Compound & System & Theory & Remark & Fermi level above the amorphous Si3N4 VBM at which charge states +2 and +1 have equal formation energy [eV] & E_C − E_t (+2/+1, a-Si3N4) [eV] & Fermi level above the amorphous SiO2 VBM at which charge states +2 and +1 have equal formation energy [eV] & E_C − E_t (+2/+1, a-SiO2) [eV] \\
\hline
vacant O site near the interface of SiO2 on Si3N4 & 1.4 Å from interface 2 in a-SiO2, coordinated by 2 Si & HSE06 & one site in one model; a metastable level; this method missed its lab check & 0.70 & 3.75 & 3.04 & 4.44 \\